First-principles data

GGA-PBEsol run on Mn3Co, slab cut parallel to the (0001) plane, about 8 Å thick finished: D(E) averaged from about 0.2 eV below to about 0.2 eV above E_F = 1.359 states/eV per atom